{"compound": "magnesium cadmium zinc selenide Mg2CdZnSe4", "space_group": "P3m1, No. 156", "method": "DFT (PBEsol)", "bulk modulus [GPa]": 52}
{"compound": "manganese zinc cobalt selenide MnZn2CoSe4", "space_group": "P-42m, No. 111", "method": "hybrid DFT (HSE06)", "magnetization M [μB/atom]": 1.00}
{"compound": "NaOsF6", "space_group": "R-3", "method": "r²SCANh", "magnetization M [μB/atom]": 0.38}
{"compound": "ScPS2Se2", "space_group": "C2, No. 5", "method": "r²SCAN+D3(BJ)", "average volume per atom [Å^3/atom]": 24.3}
{"compound": "vanadium manganese arsenide VMnAs", "space_group": "P4/nmm, No. 129", "method": "PBEsol+SOC", "magnetization M [μB/atom]": 0.00}
{"compound": "lanthanum platinum nickel silicide LaPtNiSi", "space_group": "R3m, No. 160", "system": "on the lattice of LaPtNiAl", "method": "DFT (PBEsol)", "basal-plane resistivity scaling figure of merit (ρ0λ) [10⁻¹⁶ Ω m²]": 9.885, "ρ0λ along c [10⁻¹⁶ Ω m²]": 24.00}
{"compound": "Ni4SnSiO8", "space_group": "F-43m", "method": "AM05", "theoretical band gap [eV]": 0.27}
{"compound": "intermetallic VWTaRu", "space_group": "F-43m, No. 216", "method": "PET-OMAD-S (machine-learned potential)", "bulk modulus [GPa]": 245}
{"compound": "cadmium tungsten nitride Cd3WN4", "space_group": "I-42m, No. 121", "method": "DFT (PBEsol)", "average volume per atom [Å^3/atom]": 15.0}
{"compound": "Sr3MgO", "space_group": "Pm-3m", "method": "DFT (r2SCAN)", "average volume per atom [Å^3/atom]": 29.9}
{"compound": "titanium molybdenum antimonide TiMoSb", "space_group": "I4mm, No. 107", "method": "r²SCAN+SOC", "average volume per atom [Å^3/atom]": 17.4}
{"compound": "geikielite (MgTiO3)", "space_group": "R-3", "system": "+3% biaxial strain in the (11-20) plane, other dimensions held", "method": "DFT (r2SCAN)", "static relative permittivity": 21.0, "measured": "unstrained MgTiO3 (R-3): static permittivity 17 (ceramic, at 5 GHz)"}